DFT results

crystal	case	functional	remark	log10 of the uptake rate on Cu(111) over that on SiOCH (150 °C)
bare Cu(111) against SiOCH (modelled by methylated amorphous SiO2 with 2.8 Si-CH3 and 1.4 OH per nm²)	initial uptake of tricarbonyl(2,3-dimethylbutadiene)ruthenium after the inhibitor butanethiol (100 Pa; a full layer wherever it stays), precursor partial pressure 10 Pa	transition-state theory on rev-vdW-DF2//r2SCAN+rVV10 (no better than guessing on published processes)	this method missed its lab check on sticking probabilities; first steps on ideal surfaces, not a film's selectivity; one patch of a glass that a learned potential made; the slab may have a lower form; this approach missed its lab check on selectivity; uptake on Cu(111) is rough; uptake on SiOCH may be too low	-46.4